DFT results

* elementary step SiBr₂(CH₃)₂* + * → SiBr(CH₃)₂* + Br* on Mo(110): harmonic transition-state theory on rev-vdW-DF2 (remark: this method missed its lab check on barriers; the barrier may be too low, as DFT didn't follow the whole path) log10 of the forward rate coefficient in s⁻¹ at 200 °C 11.0, log10 of the forward rate coefficient in s⁻¹ at 300 °C 11.3, log10 of the forward rate coefficient in s⁻¹ at 400 °C 11.4, log10 of the backward rate constant in site⁻¹ s⁻¹ at 300 °C and unit coverages 8.3, common logarithm of the reaction probability per molecule striking the surface from the gas at 300 °C 0.0
* monoclinic HfO2 (space group P21/c), In on Hf's site next to a vacancy of O, charge +2, spin 1/2, on the O site with 3 Hf at a mean 2.08 Å, about C1 symmetry, nucleus: Hf with 7 O at 2.06 to 2.24 Å, 3.38 Å from the atom with the most spin: HSE06 (remark: the isotropic part lacks core polarization) A_iso(¹⁷⁷Hf) -2.76 MHz, axial part (A∥ − A_iso)/2 of the ¹⁷⁷Hf hyperfine tensor -0.11 MHz
* Ti₂AlC (space group No. 194), Hᵢ diffusion, no tunneling, in the slowest direction, along [001]: r2SCAN+rVV10 + harmonic transition-state theory on rescaled r2SCAN geometries and vibrations (remark: not checked against measurements) common logarithm of the diffusion constant in m² s⁻¹ at 100 °C -32.5, common logarithm of the diffusion constant in m² s⁻¹ at 400 °C -20.2, common logarithm of the diffusion constant in m² s⁻¹ at 800 °C -14.6, effective activation energy of diffusivity, −k_B d(ln D)/d(1/T), at 400 °C 2.03 eV, log10 of the diffusion pre-exponential factor D_0 (m²/s) at 400 °C -5.0
* perovskite-type SrTiO₃, (111) film at +2% biaxial strain, space group Cc, pseudocubic axes a ≤ b ≤ c: PBEsol (remark: not checked against measurements; functionals give different space groups; omits the quantum motion that keeps real SrTiO3 non-polar) average polar shift of Ti in the a direction 0.100 angstrom, mean Ti polar displacement along the b axis 0.080 angstrom, polar displacement parallel to c averaged over titanium sites 0.081 angstrom
* an isolated pair of neutral B and Rb atoms, lowest electronic state found, relative to the separate atoms: scalar-relativistic MP2 (remark: not checked against measurements) interaction potential at an internuclear distance of 0.4 Å 811.2 eV, interaction potential at an internuclear distance of 0.45 Å 590.1 eV, interaction potential at an internuclear distance of 0.5 Å 439.6 eV, interaction potential at an internuclear distance of 0.6 Å 261.3 eV, interaction potential at an internuclear distance of 0.7 Å 165.8 eV, interaction potential at an internuclear distance of 0.8 Å 107.9 eV
* amorphous InGaZnO₄ quenched at 270 K/ps, In atom (neighbours O at 2.09, 2.11, 2.13, 2.15 and 2.25 Å; nearest metal Ga at 2.97 Å; 2.03 Å from the defect) at an O vacancy (charge +1; the missing O was bonded to 2 In and 1 Ga; nearest metals Ga at 1.8 Å, In at 2.0 Å, In at 2.5 Å, Ga at 3.5 Å and In at 3.5 Å): HSE06 on r2SCAN geometries (remark: a learned potential made the glass; this form is never the stable one in HSE06) spin-up minus spin-down s-electron count in the atomic PAW sphere 0.015 electrons, on-site p spin magnetisation within the PAW radius 0.018 electrons, local d spin magnetization in the PAW sphere 0.007 electrons
* bare InP(110) surface, Mo atom (in ClMoO2; bonded to 2 O and Cl, and to P of the surface) of the adsorbed product of the step MoO2Cl2 → MoO2Cl* + Cl*, coverage 0.68 per nm²: PBEsol ΔSCF on r2SCAN+rVV10 geometries (remark: its lab check passed, but had no case like this; its calibration, in a metal, may not carry over; the product may have lower forms; less sure, as electrons probably drifted into a level that the hole pulls down; functionals disagree widely; less sure for a transition metal in a compound) Mo 3d5/2 BE (vs. E_vac of the adsorbate-free surface, one-point calibration to experiment) 235.50 eV
* gas-phase dissociative ionization e⁻ + InMe2(OSiH3) → InMe(OSiH3) + CH3⁺ + 2 e⁻: B2GP-PLYP-D3(BJ)//ωB97X-D3(BJ) (remark: not checked against measurements) thermochemical threshold at 0 K 12.33 eV
* reaction Ru(CH3)Cp(CO)2* + H* → Ru(CH3)(CO)2* + CpH* on Ru(0001): r2SCAN+rVV10//rev-vdW-DF2 (remark: the same calculation in rev-vdW-DF2 missed its lab check; only an estimate, as no saddle converged) E_TS − E_IS, with the reactants adsorbed separately as the initial state 1.05 eV
* gas-phase dissociation Ti(tBu)Cl3 → TiCl3 + tBu: r2SCAN-D4//ωB97X-D3(BJ) (remark: not checked against measurements) D_0 1.98 eV
* gas-phase ion-pair formation e⁻ + AlMe3(py) → AlMe2(py)⁺ + CH3⁻ + e⁻, py: pyridine: PBE0-D3(BJ)//ωB97X-D3(BJ) (remark: not checked against measurements) thermochemical threshold at 0 K 8.03 eV
* oxygen-vacancy–sulfur complex near the amorphous SiO₂/amorphous InGaZnO₄ interface (model no. 2), 2.3 Å into the amorphous InGaZnO4 from interface 1: HSE06 (remark: one site in one model; not checked against measurements) sulfur binding energy (positive when bound, relative to the free atom) for a charge-conserving reaction at q = +1 2.93 eV
* Be–Cr pair (neutral atoms, isolated), lowest electronic state found, spin-unrestricted: scalar-relativistic MP2 (remark: unlike r2SCAN's) 2M_S at R = 0.125 Å 2, 2M_S at R = 0.15 Å 2, 2M_S at R = 0.2 Å 2, 2M_S at R = 0.25 Å 2, 2M_S at R = 0.3 Å 2, 2M_S at R = 0.4 Å 2
* aqueous cleavage of the Si-F bond of Si(SiH3)3-F (a cluster model of silicon after a halogen's etch) by HO2⁻ (keeping its O-O bond), 3 further explicit waters, etchant at 1 mol/L, an alternative to the lowest path found, associative path: r2SCAN-D4/SMD//B3LYP-D4 (remark: this method missed its lab check; rough, as a constrained structure stands in for a saddle) largest free energy barrier at 25 °C measured from the reactants or any preceding minimum 33.2 kJ mol⁻¹
* SiO* on tetragonal MoSi₂(110) (Mo/Si termination): RPBE//rev-vdW-DF2 (remark: the same calculation in rev-vdW-DF2 missed its lab check) adsorbate binding energy (negative = attractive) -1.72 eV, energy of formation from H₂O(g), SiH₄(g) and H₂(g) -0.36 eV
* Si(110), with one F on each top Si atom, etch step (*Si)SiF3 + HF(g) → *SiH + SiF4(g) (HF breaking the last Si-Si back bond; once the site has reacted with 2 F2), 1.25 nm² cell: r2SCAN+rVV10 change in the slab's outward dipole per simulation cell on going from the unreacted surface to the saddle point -0.09 e Å, transition-state Hirshfeld charge of the reacting fluorine atom -0.05 e, transition-state Hirshfeld charge of the reacting hydrogen atom 0.08 e
* amorphous InGaZnO_x (In/Ga/Zn molar ratio 2/1/1), Ga atom (bonded to 4 O; 3.65 Å from the defect) at an O vacancy holding one H (charge +1; as H on metal; the missing O was bonded to 3 In and 1 Ga; nearest metals In at 2.0 Å, Ga at 2.0 Å, In at 2.7 Å, In at 3.3 Å and Ga at 3.6 Å): LAK on r2SCAN geometries (remark: such values missed their lab check; a learned potential made the glass) ⁷¹Ga C_Q 18.2 MHz
* surface reaction CH₃CH(CH₃)NC(CH₃)NC(CH₂)CH₃_ads → CH₃CH(CH₃)NC(CH₃)N_ads + CH₃CCH₂_ads at the Al-terminated (001) surface of θ-CuAl₂: harmonic transition-state theory on rev-vdW-DF2 (remark: this method missed its lab check on barriers) log10 of the forward rate coefficient in s⁻¹ at 200 °C 3.9, log10 of the forward rate coefficient in s⁻¹ at 300 °C 5.7, log10 of the forward rate coefficient in s⁻¹ at 400 °C 6.9, log10 of the backward rate constant in site⁻¹ s⁻¹ at 300 °C and unit coverages -5.5
* zinc-blende GeSi, Ag at an interstitial site (Agᵢ): DD-RSH-CAM nearest-neighbour Ag–Si distance, charge state +1 2.51 angstrom, nearest-neighbour Ag–Si distance, charge state 0 2.51 angstrom
* gaseous InMe2(SMe), name: (methanethiolato)dimethylindium: ωB97M-V//ωB97X-D3(BJ) RMS radius of the excess-electron orbital in the relaxed anion 2.3 angstrom
* interstitial O₂ molecule in a-InGaO with In:Ga = 1:1, at a site beside a void where it rests at charge 0 as a triplet O2 molecule, with O bonded to no metal, and O bonded to no metal, Fermi level at the conduction band minimum, against O2 gas: HSE06 (remark: a learned potential made the glass; not checked against measurements, and a related check on crystals missed; without dispersion; one site in one model) charged-state formation energy (q = 0) 1.79 eV, charged-state formation energy (q = -1) 0.89 eV, charged-state formation energy (q = -2) 0.22 eV
* breakdown of CHCCHCHCHC already adsorbed on iridium (111) into CCHCHCHC* and CH*: harmonic transition-state theory on RPBE//rev-vdW-DF2 log10 of the forward rate coefficient in s⁻¹ at 200 °C 6.8, log10 of the forward rate coefficient in s⁻¹ at 300 °C 8.1, log10 of the forward rate coefficient in s⁻¹ at 400 °C 9.0, log10 of the backward rate constant in site⁻¹ s⁻¹ at 300 °C and unit coverages 1.0
* W (wolfram) (space group No. 229), vacancy-mediated migration of Ag, on W's site, paired with a vacancy of W: r2SCAN (remark: not checked against measurements) barrier to long-range 3D migration 1.97 eV, energy of the highest solute–vacancy exchange transition state above the lowest-energy solute–vacancy pair 0.72 eV, E_b(solute–vacancy), with E_b > 0 for attraction 0.62 eV
* decomposition of adsorbed BH₂N(C(CH₃)(NCH₃))(CH₃) to adsorbed BHN(C(CH₃)(NCH₃))(CH₃) and adsorbed H over Ni(111): RPBE//rev-vdW-DF2 forward activation barrier from the adsorbed reactant 0.00 eV, transition-state energy relative to the gas-phase reactant -0.51 eV